Calculated properties

We ran vdW-DF-cx on the (010) surface of monoclinic Rb₄Au₂O in No. 12 (4.3 Å film) and found that its computed bandgap energy is 1.64 eV.
We ran PBEsol on orthorhombic HgZn₂S₂Te in No. 44 (remark: doubtful: the gap is so narrow that the bands may be crossed or inverted) and found that its computed bandgap energy is 0.10 eV.
When the (101̄1) surface of hexagonal LaYO₃ in No. 191 (16.2 Å film) is calculated with r²SCAN, the computed bandgap energy is 2.49 eV.
When Hg4CdSe4Te in Imm2 is calculated with HSEsol, the computed bandgap energy is 0.00 eV.
When the (100) surface of monoclinic Fe₈Al₂Si in No. 12 (5.0 Å film) is calculated with r²SCAN, the computed bandgap energy is 0.00 eV.
When the (110) surface of cubic Rb₃Bi (15.8 Å film) is calculated with HSE06, the computed bandgap energy is 0.29 eV.
We ran HSE06 on TiPdSi in Pnma and found that its computed bandgap energy is 0.00 eV.
When the (101̄0) surface of trigonal TiMn₂O₆ in No. 162 (8.3 Å film) is calculated with HSE06 (remark: not the ground state), the computed bandgap energy is 1.51 eV.